## InGaZnO4 in a low-density amorphous state at 5.24 g/cm³, In atom (with a share of the trapped electrons; neighbours O at 2.17, 2.23, 2.25 and 2.35 Å; nearest metal Ga at 2.70 Å; 1.94 Å from the defect) at an O vacancy (charge 0; the missing O was bonded to 1 In, 1 Ga and 1 Zn; nearest metals Ga at 1.5 Å, In at 1.9 Å, Zn at 3.0 Å, Zn at 3.4 Å and Zn at 3.7 Å)
HSE06 ΔSCF on r²SCAN geometries results
remark: not checked against measurements; a learned potential made the glass
In 3d XPS binding energy shift vs. the mean over In atoms in the defect-free film: 0.14 eV